crystal & symmetry & case & method & remark & result \\
\hline
(100) surface of Si$_{0.5}$Ge$_{0.5}$ in the 2×1 reconstruction with one H at each end of every dimer & - & etch step H(g) → H (on the site's neighbour Ge), with the surface's Ge-Ge parted (the first reaction of H• near the Ge-Ge back bond of (*Ge)(*Si)(*SiH)GeH), near the site: one Ge that starts bonded to Si at 2.38, Ge at 2.44, Ge at 2.44 and Ge at 2.46 Å, 1.22 nm² cell & HSE06-D3(BJ)//r²SCAN+rVV10 & not checked against measurements; one random arrangement of the alloy & reaction energy (from the separated reactants to the product) -0.95 eV \\
pristine Pt(111) & - & C atom (in CH3; bonded to 3 H, and to Pt of the surface) of the adsorbed product of the step GaMe3 → GaMe2* + Me*, areal coverage of 0.94 per square nanometer & RPBE ΔSCF on r²SCAN+rVV10 geometries & its lab check passed, but had no case like this; the program warned about the relaxation's electronic state; the product may have lower forms & core-level C 1s binding energy (from the Fermi level, calibrated to one measured line) 283.01 eV \\
ZrC & Fm$\bar{3}$m, #225 & vacancy-mediated migration of Nb, substitutional on the Zr site, paired with V_Zr & RPBE on r²SCAN geometries & not checked against measurements & solute-vacancy binding energy (positive if they attract) 0.26 eV \\
a shorted capacitor of polar (Pca21) Hf0.5Zr0.5O2 (001) between O-ended IrO2(100) electrodes & - & 8 cation planes thick, ordered alloy, rutile IrO2 strained to fit the film, abrupt single-domain model, polarization counted from cubic fluorite, with 1/2 O added for each outermost cation at its top interface, polarized toward the top interface & r²SCAN+rVV10 & not checked against measurements; an electrode reconstructed; the reference film became distorted at an interface; includes any change in the interface's reconstruction & energy change from the stoichiometric interface (relative to O2 at 0 K, uncorrected) -0.84 eV per O added \\